H2* dissociation to 2 H* on Ir(111) pre-covered with 13.6 F atoms/nm², slab cell with a surface area of 1.03 nm²; optB88-vdW//rev-vdW-DF2 (remark: the same calculation in rev-vdW-DF2 missed its lab check on clean surfaces' barriers); activation barrier from the adsorbed reactant: 0.32 eV; reverse activation barrier from the separately adsorbed products: 0.36 eV; energy of the transition state relative to the gas-phase reactant: -0.46 eV
decomposition of surface-bound BHI to surface-bound BH and iodine adatom on Mo(321); r²SCAN+rVV10//rev-vdW-DF2 (remark: the same calculation in rev-vdW-DF2 missed its lab check); activation barrier from the adsorbed reactant: 0.02 eV